Computed values

Q: What does r2SCAN meta-GGA give for Ti5CrSi4 in P4/m (without spin polarization)?
A: The shear modulus is 110 GPa and the Young's modulus is 270 GPa.

Q: What does r2SCAN+rVV10 give for zavaritskite (bismuthyl fluoride) in P4/nmm?
A: The shear modulus is 35 GPa and the Young's modulus is 94 GPa.

Task: estimate the DFT (PBE) result for CaBe2Ge2-type SrPt2As2.
Answer: shear modulus 21 GPa and Young's modulus 59 GPa

Q: What does r2SCAN meta-GGA give for Ir2Zn2In in I4/mmm?
A: The shear modulus is 80 GPa and the Young's modulus is 210 GPa.